When PdTiF8 (C2) is calculated with r2SCAN meta-GGA, the energy required to liberate one F₂ molecule is 1.76 eV per molecule and the relative mass loss Δm/m0 for the first F₂ release step is 6.2 %.

When GaRhI₆ (F222, No. 22) is calculated with r2SCAN+D4, the ΔEf is -0.40 eV per atom.

We ran r2SCAN+U on CuZnFe₄O₈ (Cm, No. 8) and found that its ΔEf is -1.55 eV per atom.

We ran r2SCAN meta-GGA on CuFe2CrS5 (Pm) and found that its ΔEf is -0.62 eV per atom.

When LiCdWF₈ (I-4, No. 82) is calculated with r2SCAN+U, the maximum atomic magnetic moment μ_max is 0.50 Bohr magnetons and the FM stabilisation energy against the most favourable competing order is 0.0 meV per magnetic atom.

When Rb2WCl6 (I4/mmm) is calculated with r2SCAN+U+rVV10, the magnetization M is 0.00 μ_B/atom.

We ran r2SCAN meta-GGA on CuAu₃S₂ (C2/m, No. 12) and found that its calculated energy gap is 2.09 eV.

We ran PBEsol+DMFT at 600 K with no U on the anions on Mn₂CrO₄ (Fd-3m, No. 227) (double counting: following, kelvin: 600) and found that its magnetic-ion contribution to the states at the poorer edge of the DMFT gap (0 if there is no gap or a wide band sets it) is 58 %.

When Mn₃Ni₂Ga (Pmmm, No. 47) is calculated with r2SCAN meta-GGA, the ρ is 7.49 g cm⁻³, the decomposition energy ΔEd (compound minus competing phases) is 26 meV/atom, the crystal binding energy relative to isolated atoms is 3.90 eV per atom and the total DOS at the Fermi energy is 0.47 per eV per atom.

We ran DFT (PBE) on Ti5Se4 (I4/m) and found that its calculated energy gap is 0.00 eV.

When In₃GaBr₄ (Pmma, No. 51) is calculated with r2SCAN+rVV10, the ρ is 4.95 g cm⁻³, the decomposition energy ΔEd (compound minus competing phases) is 26 meV/atom and the crystal binding energy relative to isolated atoms is 2.81 eV per atom.

We ran r2SCAN meta-GGA on Pt(CN)2 (Cmmm) and found that its V/N is 17.9 A^3/atom.

We ran HSE06 hybrid DFT on Cs2PdI4Br2 (I4/mmm) and found that its calculated energy gap is 0.30 eV.

We ran r2SCAN+U fit to orders, mean field on SmMnO₃ (samarium manganite) (Pnma, No. 62) and found that its TC^MFA (total-energy mapping) is 209 K.

We ran r2SCAN+U on LiMnF4 (P21212) (remark: the magnetic order is undecided) and found that its maximum atomic magnetic moment μ_max is 3.29 Bohr magnetons, its net magnetization is 0.73 T and its FM stabilisation energy against the most favourable competing order is -0.1 meV per magnetic atom.

When HfMnH3 (Cmcm) is calculated with PBEsol+DMFT at 600 K with a fixed double counting, the magnetic-ion contribution to the states at the poorer edge of the DMFT gap (0 if there is no gap or a wide band sets it) is 0.0 %.

When RbNaTe (P4/nmm, No. 129) is calculated with r2SCAN meta-GGA, the high-frequency dielectric constant ε∞ (r2SCAN) is 3.85.

When ArCr2CCl2 (P-3m1) is calculated with r2SCAN+rVV10, the ρ is 3.69 g cm⁻³, the decomposition energy ΔEd (compound minus competing phases) is 21 meV/atom and the crystal binding energy relative to isolated atoms is 3.70 eV per atom.

We ran DFT (PBE) on SrPtIn₂ (Cmcm, No. 63) and found that its V/N is 25.1 A^3/atom.

We ran r2SCAN+U on CoMn₂F₆ (P2/m, No. 10) and found that its ρ is 4.10 g cm⁻³ and its decomposition energy ΔEd (compound minus competing phases) is 76 meV/atom.

When MgSnSe₃ (P4₂/mnm, No. 136) is calculated with r2SCAN+rVV10, the ΔEf is -0.78 eV per atom.

When VSb₂O₆(OH) (P-1, No. 2) is calculated with r2SCAN+U, the maximum atomic magnetic moment μ_max is 1.49 Bohr magnetons, the net magnetization is 0.00 T and the FM stabilisation energy against the most favourable competing order is -21 meV per magnetic atom.

When Ba2Sr2Bi2O9 (P-3m1) is calculated with r2SCAN meta-GGA, the high-frequency dielectric constant ε∞ (r2SCAN) is 4.59.

When RbPuO₃ (I4/mcm, No. 140) is calculated with r2SCAN meta-GGA, the magnetization M is 0.00 μ_B/atom.